PBE run on CaB2SnO6 (R-3) finished: theoretical electronic band gap = 3.69 eV